First-principles data

HfO2/SiO2 on Si(001), Si dangling bond (backed by two Si and one O) with Sb in place of the Si (charge 0; 0.3 Å into the Si from the Si/SiO2 interface at the channel's upper face; nearest its centre are Sb at 0.0 Å, O at 2.0 Å and Si at 2.5 Å) in a stack | PBEsol on HSE06 geometries (remark: atoms' shifts narrowly missed their lab check; one small model of the interface) | defect-induced Si 2p BE shift without final-state effects (one atom 3.5 Å from the defect center, higher signed value of the 2 site types there) 0.05 eV | O 1s ΔBE due to the defect (initial state, single atom, r = 3.5 Å from the defect centre) 0.04 eV | Si 2p ΔBE due to the defect (initial state, single atom, r = 3.7 Å from the defect centre) 0.00 eV | initial-state ΔBE(Si 2p) due to the defect (avg. of 2 atoms, 3.8 Å from defect center) 0.03 eV | O 1s ΔBE due to the defect (initial state, single atom, r = 3.8 Å from the defect centre) 0.03 eV | initial-state ΔBE(Si 2p) due to the defect (avg. of 2 atoms, 3.9 Å from defect center) -0.01 eV